When a neutral missing In atom (site 5 of 5) in ordered InP₀.₈Sb₀.₂ (Cm) (30-atom supercell, referenced to the pure elements) is calculated with DFT (LDA) (remark: doubtful: it includes the strain energy of another functional's geometry), the energy of formation is 4.14 eV. We ran BEEF-vdW on neutral antisite Al on the Sb sublattice in In₃AlAs₃Sb (Pmm2) (32-atom supercell, referenced to the pure elements) (remark: doubtful: it includes the strain energy of another functional's geometry) and found that its energy of formation is 2.09 eV. We ran MACE-MPA-0 (machine-learned potential) on a neutral Se interstitial in Ta₂W₂S₃Se₅ (Pm) (24-atom supercell, referenced to the pure elements) (remark: doubtful: it includes the strain energy of another functional's geometry) and found that its energy of formation is 2.59 eV. We ran PET-OMAD-S (machine-learned potential) on a neutral Cu vacancy (site 2 of 2) in RhCu2In (I-4m2) (32-atom cell, from the pure elements) and found that its energy of formation is 0.86 eV. We ran DFT-HSE06 on a neutral O vacancy (next to 5 Ba and 1 La) in Ba3LaO4 (C2/m) (32-atom cell, from the pure elements) (remark: doubtful: it includes the strain energy of another functional's geometry) and found that its energy of formation is 6.31 eV. When a neutral Pd interstitial in YPd₂Si (P6₃/mmc) (32-atom supercell, referenced to the pure elements) is calculated with MS1 (remark: doubtful: it includes the strain energy of another functional's geometry), the energy of formation is -0.30 eV. When a neutral Ge vacancy in TaVGe (P4/nmm) (24-atom cell, from the pure elements) is calculated with DFT-r2SCAN, the energy of formation is 3.32 eV. When a neutral Bi-on-Pt antisite (site 4 of 4) in Pt9Sn2Bi (P4/mmm) (24-atom cell, from the pure elements) is calculated with OFR2 (remark: doubtful: it includes the strain energy of another functional's geometry), the energy of formation is 1.75 eV. When a neutral B-on-P antisite in Ga3BN3P (P3m1) (32-atom cell, from the pure elements) is calculated with PET-OMat-S (machine-learned potential), the energy of formation is 3.31 eV. We ran optB88-vdW on a neutral C vacancy in a sheet of NiCuC4N4 (20-atom cell, from the pure elements) (remark: doubtful: it includes the strain energy of another functional's geometry) and found that its energy of formation is 2.32 eV. When a neutral missing Pt atom in Sc₄PtAu₃ (Pmmm) (32-atom supercell, referenced to the pure elements) is calculated with r2SCAN+D3(BJ), the energy of formation is 2.77 eV. We ran PET-OMat-S (machine-learned potential) on a neutral missing Sc atom (6-fold site) in Sc₆InS₄ (P2₁/m) (44-atom supercell, referenced to the pure elements) and found that its energy of formation is 1.43 eV. We ran r2SCAN+rVV10 on a neutral missing La atom (11-fold site) in LiLa₃Ti₄O₁₂ (Cm) (40-atom supercell, referenced to the pure elements) and found that its energy of formation is 4.47 eV. When a neutral Au interstitial in Au₅Ag₄Zn₄ (P1̄) (26-atom supercell, referenced to the pure elements) is calculated with r2SCAN+SOC (remark: doubtful: it includes the strain energy of another functional's geometry), the energy of formation is 0.90 eV. We ran DFT-PBEsol on a neutral missing Sr atom (12-fold site) in BaSr₈As₆ (R3̄) (30-atom supercell, referenced to the pure elements) and found that its energy of formation is 2.73 eV. We ran DFT (LDA) on a neutral In vacancy (site 3 of 5) in In5Ga2P3As4 (Cm) (42-atom cell, from the pure elements) (remark: doubtful: it includes the strain energy of another functional's geometry) and found that its energy of formation is 4.03 eV.